First-principles data

compound; symmetry; method; average volume per atom [Å³/atom]
tetragonal Mg-Y-In compound Mg2Y3In; P4/mmm, No. 123; PET-OMAD-S (machine-learned potential); 26.1
V2Al; I4/mmm; r²SCAN; 14.0